crystal, system, functional, remark, result
Si–Si bond oxidation in SiH(SiH3)(OH)-SiH3 (Si cluster model) by aqueous ClO⁻, "3 further explicit waters, etchant at 1 mol/L, one-step oxidation", ωB97M-V/SMD//B3LYP-D4, this method missed its lab check, "free energy of the pre-reaction complex with respect to the isolated reactants at 25 °C 14.6 kJ/mol; Gibbs energy of the transition state relative to the separated reactants (2 Si-O bonds form, Si-Si breaks and O-Cl breaks, 25 °C) 37.2 kJ/mol; free energy of the product complex with respect to the isolated reactants at 25 °C -490.2 kJ/mol"
bare (0001)-oriented α-Al2O3 substrate, "ordered monolayer of the phosphonic acid C7H9O3P (R-PO(OH)2 → RPO3H* + H*, R = benzyl, H* on a surface anion), 2.56 molecules per nm², 1 per cell", r2SCAN+rVV10 on rev-vdW-DF2 geometries, "not checked against measurements; protons moved, so the layer isn't quite the equation's product; includes a rearrangement of the surface", energy of reaction per attached molecule starting from the unfunctionalised substrate and the gas (negative if downhill) -5.01 eV